A N interstitial complexed with a N interstitial (N_i–N_i) in 4H-SiC (4H polytype, charge 0, C1 symmetry, local vibrational mode: the 4th highest of 5 found about its light atoms) was studied in r2SCAN (remark: may lie within the host's longitudinal optical band), where its squared amplitude of the normalized mass-weighted eigenvector on a C atom 1.46 Å from the defect N equals 0.03.
Fe on Si's site in alpha-quartz SiO2 (space group P3221) (net spin 3 μB at charge +1 and 4 μB at charge 0) was studied in DD-r2SCAN, where its mass-weighted atomic displacement between the relaxed +1 and 0 charge states equals 5.05 amu^½ Å and its maximum displacement of any atom between the q = +1 and q = 0 geometries equals 0.37 angstrom.